Calculated properties

| Crystal | Space group | Theory | Remark | Energy of mixing from CuSiO3 and CuSiS3 in the Pmma structure [meV/atom] |
|---|---|---|---|---|
| Cu2Si2S3O3 | Pmm2, No. 25 | PBEsol+D3(BJ) | doubtful: it includes the strain energy of another functional's geometry | 92.38 |